Simulation summary

With r²SCAN+rVV10, we obtain for a gain peak (mostly the O-H stretch of OH bonded to Si) in the infrared difference spectrum (after less before, reacting groups only, field normal to the surface, 20 cm-1 line width) of the step O-H* + (O)2HfCl2* → (O)3HfCl* + HCl (earlier: HfCl4 binds at O-H and loses Cl as HCl, then the grafted group loses Cl as HCl to another O-H) on amorphous SiO2 with 4.1 OH per nm² (1.5 nm² cell) (remark: not checked against measurements; one small patch, and a learned potential made the glass; the product may have lower forms) an IR intensity increase ΔI per cell, as one line of the same peak height of 45 km/mol.

With r²SCAN+rVV10, we obtain for a gain peak (mostly the scissor of NH2 bonded to Ge) in the infrared difference spectrum (after less before, reacting groups only, field normal to the surface, 20 cm-1 line width) of the step NH3(g) → NH2* + H* (at the two atoms of one dimer (bare Ge and bare Ge)) on otherwise H-covered Si(001)-2×1 (2.4 nm² cell) (remark: not checked against measurements; this method's intensities are noisy on Si and Ge, and weak ones by twofold or more; the product may have lower forms) an IR intensity increase ΔI per cell, as one line of the same peak height of 3.7 km/mol.